Compound & Symmetry & System & Theory & Remark & Result \\
\hline
wurtzite AlN & P63mc & N on Al's site, charge -3, spin 1/2, about C1 symmetry, nucleus: N with 4 Al at 1.80 to 2.10 Å, 2.83 Å from the atom with the most spin & HSE & - & isotropic hyperfine parameter A$_{iso}$ of ¹⁴N 4.10 MHz; ¹⁴N dipolar HFCC A$_{dip}$ (A∥ = A$_{iso}$ + 2A_dip) 1.03 MHz; ¹⁴N nuclear quadrupole coupling constant -0.60 MHz; electric field gradient asymmetry parameter 0.35; Voronoi spin population of the atom 0.018 electrons; PAW-sphere s spin population of the atom 0.002 electrons \\
wurtzite GaN & - & complex of a nitrogen-site vacancy and a gallium-site vacancy, charge +3, spin 3/2, about Cs symmetry, nucleus: N with 4 Ga at 1.93 to 1.96 Å, 2.99 Å from the atom with the most spin, mean of 2 alike & r²SCAN on HSE06 geometries & a state with opposed spins is lower; the ground state is unsure; in a test radical the isotropic part was over 25% off the all-electron value & isotropic hyperfine parameter A$_{iso}$ of ¹⁴N 1.85 MHz; ¹⁴N dipolar HFCC A$_{dip}$ (A∥ = A$_{iso}$ + 2A_dip) 0.94 MHz \\
β-Si$_{3}$N$_{4}$ & P6$_{3}$/m & complex of a nitrogen-site vacancy and an oxygen atom occupying a nitrogen lattice site, charge +1, spin 1/2, on the N site with 3 Si at a mean 1.73 Å and the N site with 3 Si at a mean 1.74 Å, about Cs symmetry, nucleus: N with 3 Si at 1.75 to 1.77 Å, 3.89 Å from the atom with the most spin & DD-PBE0 on HSE06 geometries & this charge is never the stable one & isotropic hyperfine parameter A$_{iso}$ of ¹⁴N 2.73 MHz; ¹⁴N dipolar HFCC A$_{dip}$ (A∥ = A$_{iso}$ + 2A_dip) 0.30 MHz; ¹⁴N nuclear quadrupole coupling constant -2.55 MHz; Voronoi spin population of the atom 0.003 electrons \\